- Al2AsP [F-43m]: GGA-PBE (remark: doubtful: it includes the strain energy of another functional's geometry) ΔHf -0.55 eV per atom
- rhombohedral Be3HgS2Se2 [R3m]: PET-OMat-S (machine-learned potential) ΔHf -0.63 eV per atom
- rhombohedral Mg3ZnO4 [R-3m]: GGA-PBE ΔHf -2.37 eV per atom
- rhombohedral TiAlO3 [R3c]: DFT-LDA ΔHf -3.20 eV per atom
- monoclinic In2Ga2P3Sb [Cm]: SevenNet-l3i5 (machine-learned potential) ΔHf -0.24 eV per atom
- NbV3O8 [Immm]: PW91 (remark: doubtful: it includes the strain energy of another functional's geometry) ΔHf -2.46 eV per atom
- monoclinic IrPd3Si4 [Pm]: DFT-LDA ΔHf -0.67 eV per atom
- Fe2MnNi [P2/m]: GGA-PBE (remark: not the ground state) ΔHf 0.10 eV per atom
- TiCuAl [I4mm]: r²SCAN (remark: doubtful: it includes the strain energy of another functional's geometry) ΔHf -0.31 eV per atom
- orthorhombic ZnSn [Pbca]: PET-OMat-S (machine-learned potential) ΔHf 0.09 eV per atom
- tetragonal Ba2InNbO6 [P4/mmm]: r²SCAN ΔHf -2.84 eV per atom
- RuCo [R-3m]: RPBE (remark: not the ground state; doubtful: it includes the strain energy of another functional's geometry) ΔHf 0.23 eV per atom
- monoclinic LiSrMnF6 [Cc]: PBE+U ΔHf -3.38 eV per atom
- Mo2SeTe3 [P3m1]: PET-OMat-S (machine-learned potential) (remark: doubtful: it includes the strain energy of another functional's geometry) ΔHf -0.35 eV per atom
- cubic AgTe3 [Im-3m]: r²SCAN (remark: doubtful: it includes the strain energy of another functional's geometry) ΔHf -0.03 eV per atom
- trigonal HfZrVN3 [P-3m1], ordered P-3m1 structure with 0% unlike-atom pairs: DFT-LDA ΔHf -1.88 eV per atom
- orthorhombic ZnCdNb2O7 [Imma]: GGA-PBE (remark: doubtful: it includes the strain energy of another functional's geometry) ΔHf -2.23 eV per atom
- tetragonal SrPbTiSnO6 [P4/nmm]: MACE-MPA-0 (machine-learned potential) ΔHf -2.40 eV per atom
- cubic Gd6Ag23Ge [Fm-3m]: PBE+U ΔHf -0.21 eV per atom
- LuAuSn [F-43m]: GGA-PBE ΔHf -0.79 eV per atom
- MoReTe4 [P-6m2]: DFT-LDA (remark: doubtful: it includes the strain energy of another functional's geometry) ΔHf -0.04 eV per atom
- tetragonal SrSn2O3 [P4/nmm]: rev-vdW-DF2 ΔHf -1.73 eV per atom
- rhombohedral W3Ta4 [R-3m]: r²SCAN ΔHf 0.33 eV per atom
- orthorhombic Pb2SnTiO6 [Pmm2]: GGA-PBE (remark: doubtful: it includes the strain energy of another functional's geometry) ΔHf -1.77 eV per atom
- monoclinic Mg2Sc2AlGaO8 [Pm]: MACE-MPA-0 (machine-learned potential) ΔHf -3.04 eV per atom
- tetragonal HfZrGe2O8 [I-4]: WC (remark: doubtful: it includes the strain energy of another functional's geometry) ΔHf -2.66 eV per atom
- TaSbO5 [P1], P1 order with 33% unlike pairs: SevenNet-l3i5 (machine-learned potential) ΔHf -2.03 eV per atom
- monoclinic LuGaO3 [C2/m]: DFT-LDA (remark: doubtful: it includes the strain energy of another functional's geometry) ΔHf -2.88 eV per atom
- hexagonal InCuSc2O4 [P-6m2]: r²SCAN ΔHf -2.66 eV per atom
- tetragonal BaAl2HfO6 [P4/mmm]: GGA-PBEsol ΔHf -3.01 eV per atom
- Pb3Ag3AsP2 [P-6]: r2SCAN+rVV10 (remark: doubtful: it includes the strain energy of another functional's geometry) ΔHf 0.08 eV per atom
- tetragonal PbZnSSe [P4/mmm]: PET-OMat-S (machine-learned potential) ΔHf -0.29 eV per atom